Simulation summary

Task: estimate the SOGGA result for FSSr in C2/m.
Answer: K0 55 GPa

Task: estimate the SevenNet-0 (machine-learned potential) result for Nb11Os in Immm.
Answer: K0 190 GPa

Q: What does rev-vdW-DF2 give for Ge2SiSn3 in I-4m2?
A: The K0 is 45 GPa.

Task: estimate the PBEsol result for CuOSY in R-3m.
Answer: K0 125 GPa

Task: estimate the PET-OMat-S (machine-learned potential) result for NbO8P2Sr in C2/m.
Answer: K0 65 GPa

Task: estimate the MACE-MPA-0 (machine-learned potential) result for SrCaMn4P4 in Cmmm (remark: doubtful: it relaxed to a cell whose proportions differ from the given one's by over 8%).
Answer: K0 82 GPa

Q: What does MACE-MPA-0 (machine-learned potential) give for ordered In0.8Al0.2As0.6Sb0.4 in R3m?
A: The K0 is 47 GPa.

Task: estimate the MACE-MPA-0 (machine-learned potential) result for Au5Sn2 in P4/mmm.
Answer: K0 81 GPa

Q: What does r2SCAN give for At3Tl2 in I41/amd?
A: The K0 is 19 GPa.

Task: estimate the PBEsol result for Al4CuPd3Zr4 in P2/m.
Answer: K0 144 GPa

Task: estimate the PBEsol result for CrO2Sb2Te3 in I4/mmm.
Answer: K0 72 GPa

Q: What does PBEsol give for AgGaMg2Te4 in I-42m?
A: The K0 is 42 GPa.

Q: What does PET-OMAD-S (machine-learned potential) give for AuBaZn2 in R3m?
A: The K0 is 48 GPa.

Q: What does PBEsol give for ordered Cd0.2Hg0.8Se0.8Te0.2 in Imm2?
A: The K0 is 49 GPa.

Task: estimate the HSE06 result for ordered Zn0.2Hg0.8S0.8Te0.2 in I-4.
Answer: K0 56 GPa

Q: What does PBEsol give for AgI4LiNa2 in I-42m?
A: The K0 is 15 GPa.

Task: estimate the PET-OMat-S (machine-learned potential) result for Cd2SnS4 in I-42m.
Answer: K0 25 GPa

Q: What does r2SCAN give for CuSTeY in Cm?
A: The K0 is 64 GPa.

Task: estimate the PBEsol result for CuInSe2 in P3m1.
Answer: K0 60 GPa
Experimentally, CuInSe2 (chalcopyrite, I-42d) has a bulk modulus of 53.6 GPa.

Q: What does r2SCAN give for ZrAu in P4/nmm?
A: The K0 is 137 GPa.

Task: estimate the PBEsol result for TaNb3W2Zn2 in I4mm.
Answer: K0 201 GPa

Task: estimate the PET-MAD-S 1.6+D3(BJ) (machine-learned potential) result for Ga2Al4P3Sb3 in P-4m2.
Answer: K0 65 GPa

Task: estimate the PBEsol result for Au2SiS3 in Cmc21.
Answer: K0 15 GPa

Q: What does PET-MAD-S 1.6 (machine-learned potential) give for Po3SSr4 in Pm-3m?
A: The K0 is 34 GPa.